Relaxed structures from a DFT study of interstitial O near the interface of monoclinic ZrO2(001) on amorphous SiO2

They can include metastable forms and reference structures, such as a clean host or a free molecule. Learned potentials proposed many of the starting structures, and made any amorphous part.

A periodic cell (O179Si39Zr50), relaxed in r2SCAN:
268
Lattice="11.5549 0 0 0.1303 11.6515 0 0 0 26.6745" pbc="T T T"
O 10.604 1.846 0.104
O 0.561 4.113 0.055
O 2.911 8.7 0.095
O 8.03 8.907 0.111
O 3.486 11.406 0.064
O 1.192 6.797 0.207
O 6.22 4.185 0.302
O 2.805 2.285 0.5
O 0.608 9.38 0.497
O 7.513 0.257 0.63
O 9.759 5.342 0.553
Zr 5.74 11.478 0.677
O 5.492 7.051 0.788
Zr 3.559 6.814 0.996
Zr 10.096 9.075 0.989
Zr 0.809 2.248 1.242
Zr 7.835 4.518 1.233
Zr 9.204 0.784 1.403
Zr 4.783 3.206 1.391
Zr 0.158 5.627 1.598
Zr 2.444 10.177 1.552
Zr 6.887 8.033 1.675
O 1.215 0.313 1.788
O 8.389 2.705 1.811
O 3.665 4.909 1.769
O 5.932 9.796 1.899
O 10.761 7.421 2.036
O 5.524 1.457 2.376
O 10.215 10.776 2.416
O 7.821 6.203 2.479
O 0.93 3.806 2.564
O 3.328 8.438 2.588
O 8.705 8.722 2.739
O 10.916 1.753 2.761
O 6.358 4.04 2.835
O 1.755 6.32 2.822
O 3.92 11.052 2.776
O 3.566 2.859 3.245
O 8.208 0.559 3.305
O 10.437 5.164 3.263
O 1.263 9.811 3.279
O 5.946 7.636 3.516
Zr 0.224 -0.001 3.683
Zr 7.216 2.314 3.716
Zr 2.666 4.644 3.736
Zr 9.592 7.027 3.748
Zr 4.894 9.421 3.771
Zr 4.026 1.055 4.038
Zr 8.751 10.381 4.111
Zr 10.959 3.381 4.179
Zr 6.391 5.729 4.19
Zr 1.803 8.003 4.15
O 1.97 0.771 4.436
O 8.944 3.072 4.52
O 4.38 5.42 4.505
O 6.727 10.098 4.488
O 11.343 7.595 4.611
O 5.919 1.323 5.066
O 1.326 3.664 5.136
O 10.636 10.636 5.07
O 8.296 5.974 5.154
O 3.683 8.314 5.192
O 11.259 1.47 5.37
O 6.673 3.804 5.411
O 9.052 8.445 5.415
O 4.431 10.805 5.376
O 2.107 6.122 5.451
O 3.632 2.073 5.929
O 1.384 9.062 5.944
O 10.594 4.405 6.019
O 8.355 11.375 5.963
O 6.02 6.648 6.09
Zr 1.622 1.733 6.318
Zr 6.345 11.03 6.34
Zr 8.554 4.071 6.4
Zr 3.978 6.413 6.426
Zr 10.954 8.689 6.396
Zr 9.98 0.416 6.737
Zr 5.369 2.771 6.743
Zr 0.797 5.111 6.822
Zr 7.778 7.394 6.835
Zr 3.144 9.729 6.786
O 8.991 2.213 7.126
O 6.79 9.187 7.145
O 2.185 11.54 7.091
O 4.437 4.575 7.183
O 11.442 6.913 7.294
O 6.265 1.054 7.712
O 10.974 10.371 7.684
O 1.709 3.387 7.756
O 8.66 5.688 7.833
O 4.042 8.027 7.819
O 0.129 1.312 7.997
O 7.07 3.651 8.033
O 4.84 10.6 7.984
O 2.498 5.961 8.097
O 9.454 8.246 8.097
O 8.9 0.083 8.577
O 4.326 2.451 8.592
O 2.018 9.37 8.554
O 11.291 4.749 8.699
O 6.725 7.087 8.744
Zr 7.897 1.832 8.944
Zr 1.097 11.198 8.948
Zr 3.411 4.269 9.043
Zr 5.723 8.878 9.012
Zr 10.341 6.578 9.15
Zr 4.717 0.598 9.357
Zr 0.34 2.933 9.385
Zr 9.462 9.905 9.431
Zr 7.174 5.241 9.488
Zr 2.526 7.621 9.523
O 9.725 2.759 9.639
O 2.722 0.242 9.744
O 7.457 9.607 9.784
O 5.157 4.95 9.934
O 0.551 7.161 10.003
O 6.615 0.822 10.329
O 11.351 10.228 10.257
O 2.113 3.217 10.376
O 9.039 5.46 10.502
O 4.465 7.797 10.47
O 0.475 1.04 10.607
O 7.364 3.353 10.587
O 5.183 10.303 10.586
O 9.375 1.755 10.656
O 2.872 5.652 10.719
O 9.785 7.993 10.813
O 4.36 1.631 11.153
O 2.138 8.931 11.175
O 11.359 3.819 11.336
O 9.04 10.937 11.262
Zr 2.336 1.198 11.639
O 6.764 6.149 11.624
Zr 9.292 3.709 11.669
Zr 4.76 5.968 11.738
Zr 7.114 10.53 11.7
Zr 0.125 8.36 11.81
Zr 10.672 0.059 11.924
Zr 6.206 2.212 11.87
Zr 3.896 9.524 11.986
Zr 1.577 4.633 12.121
O 7.522 8.785 12.443
O 3.089 11.225 12.428
Zr 8.482 7.093 12.472
O 5.055 3.858 12.611
O 1.487 6.954 12.661
O 11.094 9.956 12.769
O 2.571 2.908 12.939
O 7.249 0.669 12.992
O 7.756 3.043 13.103
O 4.037 7.76 13.106
O 0.748 0.61 13.216
O 9.768 1.476 13.198
O 9.438 4.98 13.197
O 5.512 10.585 13.185
O 10.576 7.131 13.282
O 3.302 5.441 13.371
Si 4.032 3.083 13.637
O 4.788 1.575 13.709
O 0.471 4.84 13.722
Si 2.736 6.937 13.684
Si 8.303 1.669 13.806
Si 10.675 5.644 14.034
Si 5.05 0.026 14.332
O 1.598 9.853 14.334
O 8.176 7 14.473
Si 0.843 11.333 14.533
O 3.895 3.531 15.14
O 3.939 11.071 15.132
O 2.307 7.449 15.166
O 10.904 11.079 15.15
O 8.137 1.722 15.423
O 6.118 0.228 15.516
O 10.507 5.427 15.631
Si 1.617 8.847 15.626
O 9.059 9.188 15.663
O 1.535 0.364 15.777
Si 8.335 7.735 15.886
O 11.627 8.712 16.073
Si 10.453 9.852 16.114
Si 6.841 1.383 16.371
Si 2.926 11.178 16.369
O 6.874 7.913 16.535
O 5.93 2.72 16.592
Si 4.551 3.587 16.599
O 2.469 9.655 16.76
O 4.739 5.162 16.896
O 9.16 6.968 17.084
Si 10.373 5.905 17.168
O 3.447 0.307 17.612
O 3.438 2.974 17.589
O 0.206 6.593 17.637
O 10.32 10.432 17.603
O 4.645 7.739 17.736
O 7.18 0.768 17.827
Si 6.148 8.364 17.889
Si 4.238 6.192 18.046
O 6.353 9.957 17.988
O 10.124 4.744 18.315
O 2.662 6.071 18.294
Si 3.063 1.657 18.433
O 1.492 1.606 18.772
Si 7.055 11.151 18.827
Si 1.216 6.446 18.883
Si 10.117 10.701 19.169
O 6.717 7.747 19.292
O 5.043 5.709 19.361
O 8.514 10.777 19.457
O 10.759 0.413 19.565
O 3.995 1.712 19.735
O 1.307 7.831 19.69
Si 10.817 4.429 19.781
O 0.641 5.282 19.85
Si 0.368 1.467 19.934
O 11.172 2.883 20.044
O 10.819 9.507 20.019
O 5.975 11.449 19.995
Si 6.214 6.478 20.158
O 7.458 5.496 20.408
O 1.812 10.242 20.524
Si 0.718 9.032 20.567
Si 4.827 0.789 20.759
O 9.865 4.851 21.025
O 1.16 1.012 21.299
O 3.671 0.014 21.632
O 5.831 1.753 21.569
Si 8.392 5.017 21.636
O 5.548 6.871 21.595
Si 2.197 11.347 21.664
O 5.279 4.25 22.072
O 0.561 8.576 22.119
O 7.791 3.594 22.204
Si 6.279 3.026 22.433
Si 5.1 5.748 22.673
O 8.367 6.179 22.792
O 1.734 10.699 23.101
O 3.601 5.871 23.201
Si 0.769 9.417 23.483
O 6.089 2.499 23.962
O 6.064 5.877 23.97
O 10.893 9.894 24.042
Si 7.473 6.628 24.087
O 7.229 8.204 24.322
O 10.222 0.696 24.398
O 1.723 4.721 24.417
O 11.359 2.99 24.475
O 3.561 1.441 24.638
Si 3.24 5.196 24.638
O 1.366 8.467 24.648
O 8.385 10.476 24.554
O 10.796 5.508 24.822
Si 9.909 10.853 24.87
Si 4.834 2.443 24.959
O 4.16 3.904 25.007
Si 0.347 4.376 25.121
Si 11.203 1.61 25.26
Si 7.379 9.469 25.346
O 8.228 6.053 25.412
O 1.145 1.046 25.702
O 3.473 6.231 25.803
Si 9.787 6.24 25.849
O 6.039 10.254 25.764
Si 2.777 1.083 26.018
O 10.232 7.755 26.068
Si 1.41 8.28 26.248
O 5.269 1.839 26.417
O 10.062 10.851 26.489

A periodic cell (O179Si39Zr50), relaxed in r2SCAN:
268
Lattice="11.5549 0 0 0.1303 11.6515 0 0 0 26.6745" pbc="T T T"
O 0.558 4.126 0.044
O 10.604 1.858 0.095
O 2.911 8.716 0.09
O 8.032 8.92 0.098
O 3.49 11.423 0.06
O 1.196 6.81 0.206
O 6.229 4.2 0.298
O 2.809 2.303 0.494
O 9.76 5.357 0.534
O 0.609 9.397 0.496
O 7.515 0.276 0.619
Zr 5.745 11.494 0.674
O 5.492 7.076 0.774
Zr 3.562 6.831 0.991
Zr 10.097 9.09 0.982
Zr 0.811 2.262 1.231
Zr 7.846 4.531 1.228
Zr 9.207 0.797 1.397
Zr 4.791 3.221 1.386
Zr 2.451 10.193 1.549
Zr 0.16 5.639 1.586
Zr 6.891 8.048 1.664
O 1.224 0.33 1.781
O 8.398 2.719 1.809
O 3.679 4.928 1.767
O 5.944 9.817 1.897
O 10.763 7.434 2.022
O 5.53 1.473 2.371
O 10.222 10.791 2.412
O 7.824 6.223 2.461
O 0.936 3.822 2.552
O 3.338 8.455 2.583
O 10.922 1.767 2.75
O 8.711 8.74 2.729
O 6.368 4.054 2.833
O 1.761 6.335 2.812
O 3.928 11.068 2.774
O 3.573 2.876 3.237
O 10.43 5.175 3.237
O 8.209 0.572 3.295
O 1.273 9.83 3.275
O 5.95 7.652 3.505
Zr 0.238 0.02 3.677
Zr 7.225 2.329 3.712
Zr 2.675 4.663 3.726
Zr 9.601 7.045 3.733
Zr 4.909 9.443 3.768
Zr 4.031 1.076 4.037
Zr 1.818 8.019 4.143
Zr 8.763 10.401 4.107
Zr 10.966 3.399 4.163
Zr 6.397 5.747 4.177
O 1.979 0.794 4.431
O 8.953 3.075 4.52
O 4.391 5.426 4.506
O 6.742 10.113 4.49
O 11.354 7.617 4.594
O 5.927 1.342 5.061
O 1.333 3.683 5.122
O 8.3 5.996 5.128
O 10.651 10.658 5.068
O 3.699 8.333 5.186
O 11.269 1.495 5.36
O 6.687 3.823 5.417
O 2.122 6.143 5.438
O 9.063 8.467 5.4
O 4.447 10.826 5.374
O 3.642 2.1 5.926
O 1.401 9.085 5.936
O 10.598 4.453 5.97
O 8.372 11.413 5.957
O 6.027 6.673 6.076
Zr 1.628 1.768 6.32
Zr 6.362 11.064 6.34
Zr 8.571 4.105 6.383
Zr 3.989 6.421 6.423
Zr 10.971 8.711 6.38
Zr 10.005 0.439 6.735
Zr 5.381 2.784 6.748
Zr 0.8 5.128 6.803
Zr 7.784 7.423 6.808
Zr 3.163 9.746 6.776
O 2.204 11.562 7.079
O 9.056 2.265 7.151
O 4.453 4.594 7.196
O 6.815 9.22 7.151
O 11.458 6.947 7.273
O 6.281 1.078 7.708
O 1.686 3.413 7.747
O 10.99 10.387 7.685
O 8.652 5.73 7.79
O 4.061 8.044 7.811
O 0.137 1.322 7.975
O 7.104 3.669 8.043
O 4.861 10.62 7.983
O 2.504 5.977 8.088
O 9.462 8.273 8.081
O 8.923 0.11 8.581
O 4.326 2.464 8.587
O 11.247 4.776 8.619
O 2.043 9.392 8.55
O 6.721 7.111 8.726
Zr 1.14 11.238 8.919
Zr 8.01 1.919 8.962
Zr 3.377 4.263 9.039
Zr 5.739 8.905 9.008
Zr 10.348 6.597 9.12
Zr 4.784 0.624 9.345
Zr 0.195 2.967 9.399
Zr 9.474 9.927 9.399
Zr 7.159 5.279 9.463
Zr 2.543 7.636 9.504
O 2.778 0.255 9.716
O 9.741 2.569 9.848
O 7.486 9.619 9.794
O 5.161 4.936 9.944
O 0.569 7.165 9.976
O 6.692 0.866 10.342
O 11.383 10.212 10.255
O 2.058 3.217 10.36
O 9.013 5.507 10.428
O 4.481 7.822 10.461
O 0.513 1.006 10.573
O 7.407 3.355 10.614
O 5.224 10.332 10.59
O 2.89 5.661 10.707
O 9.805 7.995 10.807
O 4.399 1.654 11.142
O 11.361 4.076 11.231
O 2.151 8.921 11.181
O 9.071 11.03 11.216
Zr 2.361 1.221 11.587
Zr 9.295 3.758 11.609
O 6.774 6.186 11.619
Zr 4.772 5.973 11.73
Zr 7.149 10.561 11.697
Zr 0.146 8.3 11.801
Zr 6.226 2.229 11.886
Zr 10.904 11.553 11.853
Zr 3.907 9.54 11.972
Zr 1.578 4.65 12.092
O 9.951 1.836 12.306
O 3.094 11.244 12.402
Zr 8.501 7.111 12.467
O 7.592 8.841 12.454
O 5.074 3.867 12.629
O 1.508 6.925 12.663
O 11.089 9.858 12.803
O 2.582 2.91 12.904
O 7.294 0.701 13.045
O 4.043 7.784 13.102
O 0.721 0.577 13.209
O 7.765 3.082 13.158
O 9.44 5.004 13.166
O 5.537 10.619 13.176
O 10.597 7.119 13.287
O 3.341 5.449 13.375
Si 4.025 3.095 13.633
O 9.8 1.458 13.718
O 4.807 1.592 13.712
O 0.478 4.804 13.719
Si 2.76 6.939 13.687
Si 8.182 1.745 13.961
Si 10.689 5.623 14.02
Si 5.044 0.038 14.332
O 1.6 9.857 14.346
O 8.155 7.006 14.457
Si 0.834 11.329 14.545
O 3.824 3.497 15.144
O 3.92 11.073 15.101
O 2.32 7.453 15.166
O 10.909 11.053 15.185
O 6.08 0.235 15.551
O 8.011 1.815 15.562
O 10.495 5.409 15.616
Si 1.627 8.848 15.634
O 9.071 9.162 15.67
O 1.53 0.379 15.774
Si 8.316 7.725 15.877
O 11.645 8.7 16.102
Si 10.458 9.825 16.141
Si 2.925 11.189 16.353
Si 6.716 1.391 16.473
O 6.854 7.936 16.519
Si 4.424 3.589 16.624
O 5.782 2.7 16.692
O 2.48 9.668 16.761
O 4.643 5.164 16.88
O 9.116 6.926 17.07
Si 10.342 5.879 17.153
O 3.457 0.338 17.578
O 3.292 3.005 17.613
O 0.161 6.582 17.638
O 10.291 10.397 17.631
O 4.617 7.738 17.718
O 7.081 0.772 17.911
Si 6.119 8.361 17.875
Si 4.192 6.201 18.042
O 6.293 9.955 18
O 10.098 4.714 18.296
O 2.621 6.098 18.308
Si 3.01 1.647 18.434
O 1.449 1.512 18.788
Si 1.168 6.45 18.886
Si 6.989 11.124 18.877
Si 10.064 10.679 19.192
O 5.018 5.705 19.34
O 6.697 7.736 19.269
O 8.458 10.745 19.471
O 10.685 0.401 19.589
O 3.97 1.703 19.717
O 1.248 7.835 19.692
Si 10.789 4.413 19.765
O 0.608 5.273 19.845
Si 0.314 1.438 19.945
O 11.15 2.87 20.023
Si 6.19 6.471 20.137
O 10.765 9.499 20.059
O 5.916 11.401 20.054
O 7.432 5.486 20.388
O 1.763 10.244 20.537
Si 0.673 9.029 20.585
Si 4.78 0.79 20.77
O 9.838 4.839 21.006
O 1.091 1.005 21.324
O 3.613 0.04 21.645
O 5.791 1.765 21.556
Si 8.368 5.015 21.617
O 5.529 6.875 21.572
Si 2.146 11.351 21.678
O 5.263 4.261 22.071
O 0.538 8.564 22.134
O 7.77 3.593 22.187
Si 6.257 3.031 22.422
Si 5.089 5.763 22.665
O 8.35 6.186 22.764
O 1.702 10.698 23.115
O 3.593 5.891 23.198
Si 0.745 9.411 23.493
O 6.084 2.501 23.95
O 6.058 5.903 23.956
O 10.868 9.886 24.048
Si 7.472 6.647 24.066
O 7.235 8.225 24.303
O 10.232 0.701 24.387
O 1.726 4.721 24.409
O 11.351 3.002 24.466
O 3.559 1.456 24.633
Si 3.239 5.207 24.634
O 8.372 10.505 24.551
O 1.356 8.467 24.652
O 10.803 5.527 24.807
Si 9.9 10.867 24.867
Si 4.833 2.455 24.953
O 4.168 3.92 24.997
Si 0.345 4.387 25.11
Si 11.204 1.622 25.252
Si 7.375 9.485 25.336
O 8.235 6.072 25.385
O 1.147 1.065 25.699
O 3.469 6.24 25.801
Si 9.79 6.258 25.833
O 6.033 10.263 25.762
Si 2.779 1.1 26.015
O 10.236 7.771 26.06
Si 1.409 8.294 26.251
O 5.271 1.855 26.412
O 10.058 10.868 26.485

A periodic cell (O179Si39Zr50), relaxed in r2SCAN:
268
Lattice="11.5549 0 0 0.1303 11.6515 0 0 0 26.6745" pbc="T T T"
O 0.565 4.113 0.047
O 10.621 1.842 0.096
O 2.926 8.704 0.099
O 8.045 8.903 0.093
O 3.504 11.412 0.056
O 1.204 6.798 0.218
O 6.247 4.189 0.297
O 2.818 2.292 0.487
O 9.772 5.355 0.53
O 0.623 9.386 0.503
O 7.532 0.273 0.599
Zr 5.764 11.485 0.658
O 5.503 7.067 0.772
Zr 3.574 6.822 1.006
Zr 10.109 9.08 0.985
Zr 0.825 2.253 1.234
Zr 7.86 4.524 1.229
Zr 9.219 0.787 1.393
Zr 4.803 3.212 1.383
Zr 2.462 10.186 1.549
Zr 0.165 5.627 1.59
Zr 6.898 8.043 1.661
O 1.235 0.322 1.781
O 8.416 2.714 1.812
O 3.691 4.917 1.77
O 5.953 9.815 1.893
O 10.774 7.426 2.03
O 5.537 1.464 2.362
O 10.229 10.783 2.409
O 7.829 6.216 2.461
O 0.941 3.814 2.553
O 3.343 8.447 2.585
O 8.718 8.731 2.731
O 10.932 1.756 2.756
O 6.377 4.044 2.831
O 1.769 6.324 2.813
O 3.931 11.058 2.777
O 3.574 2.866 3.228
O 10.426 5.161 3.234
O 8.205 0.559 3.275
O 1.275 9.82 3.271
O 5.952 7.646 3.497
Zr 0.246 0.011 3.681
Zr 7.233 2.319 3.707
Zr 2.68 4.653 3.728
Zr 9.606 7.037 3.739
Zr 4.914 9.438 3.766
Zr 4.033 1.069 4.03
Zr 1.816 8.012 4.139
Zr 8.77 10.398 4.103
Zr 10.971 3.39 4.167
Zr 6.401 5.743 4.174
O 1.983 0.783 4.434
O 8.96 3.045 4.54
O 4.394 5.425 4.499
O 6.749 10.099 4.494
O 11.356 7.595 4.608
O 5.926 1.344 5.048
O 1.331 3.678 5.117
O 8.301 5.992 5.131
O 10.652 10.654 5.064
O 3.694 8.334 5.178
O 11.279 1.489 5.376
O 6.694 3.825 5.41
O 2.122 6.136 5.436
O 9.071 8.466 5.41
O 4.453 10.824 5.372
O 3.642 2.099 5.915
O 1.397 9.082 5.926
O 8.373 11.446 5.929
O 10.597 4.463 5.966
O 6.026 6.688 6.063
Zr 1.633 1.759 6.329
Zr 6.368 11.066 6.332
Zr 8.575 4.098 6.385
Zr 3.986 6.431 6.412
Zr 10.974 8.699 6.394
Zr 10.008 0.426 6.738
Zr 5.38 2.791 6.732
Zr 0.798 5.12 6.804
Zr 7.78 7.424 6.812
Zr 3.153 9.752 6.769
O 2.198 11.56 7.089
O 9.111 2.285 7.199
O 4.448 4.602 7.178
O 6.841 9.239 7.168
O 11.468 6.942 7.306
O 6.274 1.087 7.686
O 1.674 3.409 7.73
O 10.976 10.381 7.677
O 8.65 5.729 7.793
O 4.046 8.053 7.797
O 0.136 1.297 8.014
O 7.109 3.663 8.029
O 4.861 10.619 7.973
O 2.493 5.981 8.075
O 9.458 8.257 8.101
O 8.869 0.078 8.543
O 2.012 9.386 8.529
O 4.318 2.478 8.564
O 11.228 4.749 8.638
O 6.71 7.111 8.705
Zr 8.005 1.91 8.957
Zr 3.38 4.28 9.017
Zr 5.728 8.91 9.003
Zr 1.143 11.229 8.964
Zr 10.344 6.582 9.147
Zr 4.767 0.636 9.317
Zr 0.172 2.941 9.409
Zr 9.443 9.926 9.391
Zr 7.192 5.282 9.454
Zr 2.515 7.642 9.493
O 2.772 0.272 9.711
O 5.173 4.959 9.916
O 7.46 9.576 9.85
O 9.749 2.406 9.972
O 0.55 7.135 10.034
O 11.317 10.245 10.246
O 6.668 0.879 10.303
O 2.036 3.255 10.313
O 9.049 5.431 10.421
O 4.443 7.859 10.431
O 7.441 3.356 10.577
O 5.197 10.364 10.583
O 0.506 1.023 10.651
O 2.895 5.7 10.675
O 9.789 7.995 10.844
O 4.405 1.705 11.108
O 2.086 8.97 11.127
O 9.014 11.078 11.186
O 11.355 3.98 11.283
O 6.803 6.285 11.54
Zr 2.396 1.385 11.6
Zr 9.318 3.683 11.652
Zr 4.795 6.053 11.657
Zr 7.099 10.576 11.713
Zr 10.658 0.026 11.843
Zr 6.218 2.275 11.838
Zr 0.115 8.368 11.813
Zr 3.802 9.676 11.939
Zr 1.571 4.735 12.06
O 2.856 11.29 12.399
Zr 8.47 7.141 12.509
O 5.207 4.026 12.561
O 7.621 8.913 12.568
O 1.513 7.014 12.673
O 2.758 3.189 12.779
O 11.082 9.991 12.781
O 9.703 1.693 12.896
O 7.267 0.726 12.961
O 7.706 3.144 13.124
O 9.489 5.023 13.127
O 4.009 7.964 13.095
O 5.404 10.762 13.148
O 3.426 5.573 13.314
O 1.231 1.67 13.373
O 10.571 7.183 13.355
O 0.391 0.491 13.507
Si 4.143 3.337 13.592
O 4.842 1.776 13.651
Si 8.304 1.762 13.729
O 0.53 4.906 13.715
Si 2.796 7.028 13.661
Si 10.704 5.653 14.015
Si 4.987 0.224 14.287
O 1.537 9.762 14.421
O 8.014 6.843 14.457
Si 0.665 11.12 14.773
O 3.997 3.707 15.116
O 3.775 11.488 15.061
O 2.399 7.401 15.196
O 10.734 10.796 15.31
O 8.189 1.717 15.354
O 6.073 0.312 15.472
O 10.486 5.345 15.594
Si 1.774 8.793 15.727
O 9.241 8.701 15.774
Si 8.232 7.437 15.929
O 1.321 0.17 16.01
Si 6.878 1.422 16.318
Si 10.475 9.546 16.315
O 0.308 8.686 16.389
Si 2.924 11.237 16.394
O 6.82 7.882 16.548
O 5.993 2.778 16.572
Si 4.608 3.648 16.597
O 2.78 9.637 16.685
O 4.764 5.2 17.004
O 8.859 6.485 17.113
Si 10.242 5.65 17.16
O 3.466 2.979 17.519
O 3.406 0.339 17.668
O 11.522 6.49 17.686
O 7.225 0.763 17.753
O 4.596 7.778 17.769
O 10.142 10.125 17.759
Si 6.116 8.367 17.903
O 6.398 9.952 17.98
Si 4.145 6.244 18.085
O 2.542 6.144 18.205
O 10.124 4.437 18.265
Si 3.043 1.727 18.434
O 1.467 1.729 18.764
Si 1.078 6.382 18.849
Si 7.05 11.19 18.799
O 6.667 7.742 19.308
Si 10.056 10.658 19.263
O 10.8 0.355 19.414
O 4.861 5.803 19.467
O 8.466 10.873 19.55
O 1.097 7.757 19.677
O 3.942 1.802 19.759
Si 10.783 4.297 19.771
O 0.618 5.144 19.791
Si 0.356 1.418 19.909
O 5.913 11.529 19.891
O 11.103 2.778 20.179
Si 6.135 6.492 20.184
O 10.736 9.549 20.231
O 7.357 5.462 20.372
O 1.805 10.117 20.516
Si 0.649 8.966 20.621
Si 4.784 0.823 20.726
O 9.801 4.854 20.934
O 1.144 0.898 21.242
O 5.787 1.747 21.577
Si 8.339 5.005 21.577
Si 2.197 11.255 21.622
O 3.787 11.621 21.559
O 5.563 6.895 21.654
O 5.269 4.258 22.09
O 7.773 3.574 22.157
O 0.576 8.485 22.166
Si 6.263 3.022 22.425
Si 5.102 5.753 22.707
O 8.334 6.167 22.734
O 1.758 10.641 23.077
O 3.602 5.883 23.224
Si 0.786 9.376 23.497
O 6.105 2.499 23.957
O 6.074 5.867 23.997
O 10.917 9.884 24.042
Si 7.484 6.627 24.057
O 7.244 8.206 24.294
O 10.243 0.688 24.387
O 1.742 4.687 24.415
O 11.352 2.991 24.469
O 8.406 10.469 24.538
O 3.579 1.445 24.629
Si 3.247 5.189 24.653
O 1.387 8.446 24.666
O 10.83 5.525 24.806
Si 9.929 10.846 24.862
Si 4.851 2.445 24.955
O 4.183 3.907 25.014
Si 0.356 4.371 25.113
Si 11.216 1.608 25.251
Si 7.396 9.464 25.326
O 8.266 6.062 25.366
O 1.162 1.049 25.685
O 6.058 10.253 25.749
O 3.468 6.222 25.82
Si 9.813 6.255 25.828
Si 2.792 1.088 26.009
O 10.257 7.768 26.058
Si 1.424 8.279 26.265
O 5.287 1.842 26.411
O 10.077 10.85 26.481
